formula	system	method	remark	relative enthalpy ΔH at 298 K (isolated reactants taken as zero) [kJ mol⁻¹]
reactant complex of the gas-phase protolysis MoO2(acac)2 + N2H4 → MoO2(NH2NH)(acac) + Hacac	singlet; Hacac: acetylacetone (enol), acac: acetylacetonate	PBE0-D3(BJ)//ωB97X-D3(BJ)	not checked against measurements	-33.5
the reactant complex of the gas-phase abstraction Ti(N(CH3)2)2Cl2 + SiH3 → Ti(N(CH3)2)2Cl + SiH3Cl	doublet	r²SCAN-D4//ωB97X-D3(BJ)	not checked against measurements	-17.1
the reactant complex of the gas-phase ligand exchange WH2Br3 + AlH3 → WH3Br2 + AlH2Br	doublet	ωB97M-V//ωB97X-D3(BJ)	not checked against measurements; strong spin-orbit coupling is left out	-115.5
reactant complex of the gas-phase protolysis Rh(acac)(cod) + CH3CH(CH3)OH → Rh(CH3CH(CH3)O)(cod) + Hacac	singlet; Hacac: acetylacetone (enol), acac: acetylacetonate, cod: 1,5-cyclooctadiene	ωB97M-V//ωB97X-D3(BJ)	not checked against measurements	-35.7
product complex of the gas-phase ligand exchange MoO2(acac)2 + BH3 → MoH(O)2(acac) + BH2OC(CH3)(CHC(CH3)(O))	singlet; acac: acetylacetonate	ωB97M-V//ωB97X-D3(BJ)	not checked against measurements	-110.0
product complex of the gas-phase reaction Hf(CH3)2Cp2 + SiH(NH2)3 → HfH(CH3)2Cp + Si(NH2)3(cyclo[CHCHCHCHCH])	singlet; second reactant: a molecular model of a hydride on nitride; surface modeled: silicon nitride	ωB97M-V//ωB97X-D3(BJ)	not checked against measurements	75.7
TaF₅···CH₃SH precursor complex on the gas-phase protolysis pathway to Ta(CH₃S)F₄ + HF	S = 0	r²SCAN-D4//ωB97X-D3(BJ)	not checked against measurements	-78.9
pre-reaction adduct of Rh(Me-amd)(CO)₂ and SiH₂Cl₂ on the gas-phase oxidative-addition path to RhH(Me-amd)(SiHCl₂)(CO)₂	singlet; Me-amd: N,N'-dimethylacetamidinate	PW6B95-D3(BJ)//ωB97X-D3(BJ)	not checked against measurements	-28.0
reactant complex for gas-phase oxidative addition of HBr to Ru(CO)₄ to give RuHBr(CO)₄	S = 0	ωB97M-V//ωB97X-D3(BJ)	not checked against measurements	-33.9
Ti(CH₃)Cl₃···HCOOH precursor complex on the gas-phase protolysis pathway to Ti(HCOO)Cl₃ + CH₄	S = 0	ωB97M-V//ωB97X-D3(BJ)	not checked against measurements	-41.2
the reactant complex of the gas-phase protolysis MoF5 + CH3OH → Mo(CH3O)F4 + HF	doublet	PBE0-D3(BJ)//ωB97X-D3(BJ)	not checked against measurements	-93.9
reactant complex of the gas-phase abstraction Rh(EtCp)(chd) + CH3 → Rh(cyclo[CH2CHCHCHCHCH])(EtCp) + CH4	doublet; chd: 1,3-cyclohexadiene	PBE0-D3(BJ)//ωB97X-D3(BJ)	not checked against measurements	-2.7